compound, space group, case, method, remark, result, measured
Hg6SeTe6Zn, #160, -, PBEsol, -, E_form -0.17 eV/atom, -
BrClCs2, #123, -, HSE06+D3(BJ), -, calculated E_g (direct) 5.641 eV, -
GeSi4Sn, #8, +1.6% uniaxial deformation along [100], PBE, -, density of states within about 0.4 eV of the Fermi energy 0.044 states/eV per atom, -
Ge2S5Sc2, #164, -, r2SCAN+rVV10, -, electron effective mass 0.42 m0, -
SiCO4, Cmmm, at 1 GPa, PBE+D3(BJ), -, longest center-to-vertex distance in the Si coordination polyhedron 1.669 Å; relative volume variation -1.479 %, -
Au2CoSn, #225, -, LDA, -, density of states within about 0.2 eV of the Fermi energy 1.150 states/eV per atom; average band velocity magnitude at E_F 3.018 10⁵ m/s; near-E_F spin polarization -54.25 %; maximum site-projected spin moment 0.909 μ_B, -
C, #227, (001) plane strained biaxially by -2%, CHGNet 0.3.0 (machine-learned potential), without LO-TO splitting, top zone-centre optical mode 1095 cm-1, "unstrained C (diamond, Fd-3m): highest zone-centre phonon = 1332 cm⁻¹ (single crystal, T2g, Raman)"
MoWO4, Cmmm, -, PBE, -, E_form -1.90 eV/atom, -
AuCu5Sn6, #12, "under biaxial strain of +3% in the (010) plane, other dimensions fixed", PBE, -, mean NN distance 2.699 Å; distance from copper to the closest atom in its first coordination shell 2.605 Å; longest center-to-vertex distance in the Cu coordination polyhedron 2.876 Å, -
InGaAl2O6, R3, +0.75% biaxial strain in the (0001) plane, PBEsol, -, (0001) out-of-plane strain -0.509 %, -
phenacite-type Ge3N4, -, +1.5% uniaxial deformation along [1-100], PET-OMAD-S (machine-learned potential), -, volume per atom 12.4 Å³ per atom, -
GeO6Ti2Zn, #146, (0001) plane strained biaxially by -1%, PBE, -, directional harmonic mean hole mass ⟨1/m_h*⟩⁻¹ 4.412 m0; energy difference ΔE with respect to the unstrained lattice 1.793 meV atom⁻¹; average in-plane stress (tensile positive) -2.542 GPa, -
Cu2InGaO4, P-3m1, +1.6% biaxial strain in the (10-10) plane, PBE, -, volume per atom 13.0 Å³ per atom, -
PtS4Ta, #10, under 6 GPa pressure, rVV10, -, density of states within about 0.2 eV of the Fermi energy 0.590 states/eV per atom, -
TiNbCSi, R3m, at 2.5 GPa, PBE, -, density of states within about 0.2 eV of the Fermi energy 0.606 states/eV per atom; average band velocity magnitude at E_F 4.112 10⁵ m/s, -
HfO8Ti2V, #65, +0.8% uniaxial deformation along [100], vdW-DF-C09, -, maximum site-projected spin moment 0.828 μ_B, -
In2SeTe, #160, -, PBE+D3(BJ), -, elastic tensor component C44 10.72 GPa; Poisson's ratio (Hill) 0.275, -
Al2Pb, #164, -, PET-MAD-S 1.6 (machine-learned potential), -, frequency of the lowest Γ-point optical mode (negative values denote imaginary frequencies) 18.73 cm-1, -
CdS2Zn, #160, -, LDA, -, E_form -0.77 eV/atom, -
GeMoSi3Ti3, #25, (001) plane strained biaxially by +2.4%, PBEsol, -, volume per atom 14.9 Å³ per atom, -
Cl3GeI3InTl, #160, (0001) plane strained biaxially by -3%, rev-vdW-DF2, -, calculated VBM–CBM gap 0.00 eV, -
Co2Cu, #164, -, PBEsol, -, net magnetic moment μ 1.03 μ_B/atom, -
PtS, P42/mmc, -, PBEsol, -, lattice parameter a 3.474 Å; lattice parameter c 6.068 Å; theoretical density 10.30 g/cm3; mean NN distance 2.306 Å; distance from platinum to the closest atom in its first coordination shell 2.306 Å; longest center-to-vertex distance in the Pt coordination polyhedron 2.306 Å, "a = 3.477 Å (tetragonal), density = 10.25 g/cm³ (tetragonal, 298 K)"
Ba3ZrNb2O9, P4/mmm, -, MACE-MPA-0 (machine-learned potential), -, B_0 154 GPa, -